First-principles data

formula, system, functional, remark, minimum P-Ni internuclear distance [angstrom], minimum P-Si internuclear distance [angstrom], phosphorus solute charge by Bader partitioning [e], additional expansion perpendicular to the boundary plane vs. the clean boundary [angstrom]
P substituting for Si at the (101) twin boundary in MnP-type NiSi, 1.98 solute atoms per nm², DFT (r2SCAN), a lower structure may exist, 2.18, 2.66, -0.36, -0.01